[PBEsol+SOC] Hf3Ta2CrN6 (P3m1): electronic density of states near the Fermi level (within about 0.4 eV) = 0.354 states/eV per atom, largest local spin magnetic moment μ_spin = 2.030 Bohr magnetons, magnitude of the largest atomic orbital magnetic moment = 0.005 Bohr magnetons
[r2SCAN] MnAl6 (Cmcm): electronic density of states near the Fermi level (within about 0.4 eV) = 0.312 states/eV per atom
[LAK] Al3In3P2N3Sb (Pmm2), under biaxial strain of +1% in the (100) plane: electronic density of states near the Fermi level (within about 0.4 eV) = 0.198 states/eV per atom
[HSE06] CoRh2Se2S2 (Imma): electronic density of states near the Fermi level (within about 0.4 eV) = 0.472 states/eV per atom
[GFN1-xTB (tight binding)] Ge3Si2C (P3m1), P = 4 GPa: electronic density of states near the Fermi level (within about 0.4 eV) = 0.193 states/eV per atom
[PBEsol] NbMoO5 (Pmma): electronic density of states near the Fermi level (within about 0.4 eV) = 0.274 states/eV per atom
[r2SCAN] Mn5FePt2Ni8 (P-1), under biaxial strain of -3% in the (001) plane, other dimensions fixed: electronic density of states near the Fermi level (within about 0.4 eV) = 0.539 states/eV per atom, spin polarization P close to the Fermi level = -31.23 %, largest local spin magnetic moment μ_spin = 3.681 Bohr magnetons
[AM05] β-NbPt3: electronic density of states near the Fermi level (within about 0.4 eV) = 0.526 states/eV per atom
[HSE06] Cr3Pt12Al (P4/mmm): electronic density of states near the Fermi level (within about 0.4 eV) = 0.620 states/eV per atom, spin polarization P close to the Fermi level = 31.40 %, largest local spin magnetic moment μ_spin = 3.382 Bohr magnetons
[LAK] PtSiGe (P4/nmm): electronic density of states near the Fermi level (within about 0.4 eV) = 0.273 states/eV per atom
[PBEsol] PbGe14Si (P3m1), P = 1 GPa: electronic density of states near the Fermi level (within about 0.4 eV) = 0.121 states/eV per atom
[LDA] TiTe (Cmcm): electronic density of states near the Fermi level (within about 0.4 eV) = 0.750 states/eV per atom